formula & symmetry & case & theory & remark & result & experiment \\
\hline
CoGaAlO4 & P41 & - & r²SCAN+U and HSE06 & - & highest polar longitudinal frequency 773 cm-1 & - \\
CaAu4Sb2 & #62 & - & r2SCAN & - & calculated band gap with spin-orbit coupling 0.00 eV & - \\
BaUO4 (barium uranate) & #57 & at T = 300 K & r2SCAN & - & frequency below which heat is carried in 100 nm grains (50%) 73 cm-1; frequency below which heat is carried in 100 nm grains (90%) 418 cm-1 & - \\
RbAlF4 (rubidium tetrafluoroaluminate) & #59 & at T = 300 K & r2SCAN & - & lattice thermal conductivity (a) 3.9 W/(m K); lattice thermal conductivity (b) 4.0 W/(m K); lattice thermal conductivity (c) 1.1 W/(m K) & - \\
Cs3In2Cl9 & #167 & - & r²SCAN+rVV10 & - & mean phonon frequency (Cs) 54 cm-1; mean phonon frequency (In) 131 cm-1; mean phonon frequency (Cl) 158 cm-1 & - \\
corundum-type Mg4Ta2O9 & #165 & - & r2SCAN & - & static dielectric constant 11.9 & static permittivity 10 (ceramic, microwave frequency) \\
BaSc2(SeO3)4 & #2 & electrons & r²SCAN + SOC & - & Seebeck coefficient at 300 K (doping 1e+18 per cm³) -690 μV/K; Seebeck coefficient at 300 K (doping 1e+19 per cm³) -492 μV/K; Seebeck coefficient at 300 K (doping 1e+20 per cm³) -298 μV/K; Seebeck coefficient at 300 K (doping 1e+21 per cm³) -118 μV/K & - \\
Ba2SnS4 & P21/c & electrons & HSE06 + SOC & - & Seebeck coefficient at 300 K (doping 1e+18 per cm³) -392 μV/K; Seebeck coefficient at 300 K (doping 1e+19 per cm³) -203 μV/K; Seebeck coefficient at 300 K (doping 1e+20 per cm³) -67 μV/K; Seebeck coefficient at 300 K (doping 1e+21 per cm³) -26 μV/K & - \\
AgAlGeSe4 & I-4 & at 600 K & r²SCAN+rVV10 & - & lattice thermal conductivity 1.1 W/(m K); isotopically pure lattice thermal conductivity 1.1 W/(m K); lattice thermal conductivity in 100 nm grains 0.78 W/(m K); lattice thermal diffusivity 0.65 mm²/s; isochoric heat capacity 1.64 MJ/(m³ K); heat capacity weighted anharmonic linewidth percent of frequency 4.6 & - \\
Pr3WO6(BO3) & #173 & - & r2SCAN & - & strongest infrared line 1307 cm-1; strongest infrared line's intensity 2417 km/mol; total infrared intensity 13442 km/mol; highest polar longitudinal frequency 1342 cm-1 & - \\
PdSb2F12 (palladium(II) hexafluoroantimonate) & #2 & - & r²SCAN + SOC & The undoped crystal's own electrons and holes change the coefficient by 10 μV/K or more up to 10¹⁹ per cm³ at 600 K and up to 10²⁰ at 900 K, and the second set's often at heavier doping and lower temperature too. Those values, of which some even have their sign reversed, hang on the gap, and on giving electrons and holes the same relaxation time. r2SCAN usually makes a gap too narrow. HSE06 gives these bands a gap of 2.87 eV; The holes are so heavy that they may hop rather than move in bands, which the calculation assumes & undoped Seebeck coefficient with scattering by density of states (600 K) -720 μV/K; undoped Seebeck coefficient with scattering by density of states (900 K) -510 μV/K & - \\
Gd6MoO12 & #148 & at T = 300 K & r2SCAN & - & lattice thermal conductivity 3.3 W/(m K); isotopically pure lattice thermal conductivity 3.3 W/(m K); lattice thermal conductivity in 100 nm grains 2.3 W/(m K); lattice thermal diffusivity 1.4 mm²/s; isochoric heat capacity 2.39 MJ/(m³ K); heat capacity weighted anharmonic linewidth percent of frequency 3.1 & - \\
ordered Ba0.5Sr0.5O & #166 & at T = 300 K & r2SCAN & - & median free path (heat carriers) 14 nm; median speed (heat carriers) 2.5 km/s; median lifetime (heat carriers) 5.4 ps & - \\
Ba2Mg3F10 & #12 & holes & HSE06 + SOC & The holes are so heavy that they may hop rather than move in bands, which the calculation assumes & Seebeck coefficient at 900 K (doping 1e+18 per cm³) 866 μV/K; Seebeck coefficient at 900 K (doping 1e+19 per cm³) 668 μV/K; Seebeck coefficient at 900 K (doping 1e+20 per cm³) 470 μV/K; Seebeck coefficient at 900 K (doping 1e+21 per cm³) 274 μV/K & - \\
CaLa2Te4 & P2/m & at 300 K & r²SCAN+rVV10 & - & frequency below which heat is carried in 100 nm grains (50%) 44 cm-1; frequency below which heat is carried in 100 nm grains (90%) 108 cm-1 & - \\
Fe3AlC & R-3m & - & r2SCAN & without LO-TO splitting & highest zone-center phonon 703 cm⁻¹ & - \\